Computed values

hybrid DFT (HSE06) run on monoclinic NbV₃O₈ in Cm, #8 finished: net moment = 0.00 μB per atom